| Crystal | Symmetry | Case | Functional | Volume [Å3/atom] |
|---|---|---|---|---|
| RbZn<sub>4</sub>P<sub>2</sub>As | P4/mmm, tetragonal | - | PET-OMat-S (machine-learned potential) | 22.2 |
| Al<sub>6</sub>As<sub>5</sub>Sb | C222, orthorhombic | pressurized to 3 GPa | GFN1-xTB (tight binding) | 21.4 |
| Cs3Au2Br | Immm | at 2 GPa | PBEsol | 39.9 |
| ordered MgSe<sub>0.5</sub>Te<sub>0.5</sub> | R-3m, rhombohedral | -0.5% [1-100] uniaxial strain | HSE06 | 23.0 |